Calculated properties

Within GGA-PBE, orthorhombic GeSi2O6 (#21) ((001)-plane biaxial strain: -0.5%) is found to have a volume per atom of 14.8 Å3/atom.